Simulation summary

Compound, Symmetry, System, Theory, Remark, Result
AlB2-type TaB2, -, "(11-20) in-plane biaxial strain of -3%, no out-of-plane cell relaxation", r2SCAN, without LO-TO splitting, highest phonon wavenumber at q = 0 (without LO–TO splitting) 911 cm⁻¹
NaYSe2, "R-3m, rhombohedral", -, LDA, -, bulk modulus 46 GPa
SrCaF4, P4/mmm, -, PW91, doubtful: it includes the strain energy of another functional's geometry, mixing energy relative to CaF2 and SrF2 in the Fm-3m structure 14.56 meV/atom
Rb4I3F, "Pm-3m, cubic", -, PBEsol, -, bulk modulus 12 GPa